DFT results

When C on Al's site in Al2SbAs [P-4m2] (an ordered alloy) is calculated with DD-RSH-CAM, the nearest-neighbour C–As distance, charge state +1 is 2.13 Å, the Δr(C) from the lattice site, q = +1 is 0.03 Å, the nearest-neighbour C–As distance, charge state 0 is 2.19 Å, the Δr(C) from the lattice site, q = 0 is 0.03 Å, the nearest-neighbour C–As distance, charge state -1 is 2.28 Å and the Δr(C) from the lattice site, q = -1 is 0.02 Å.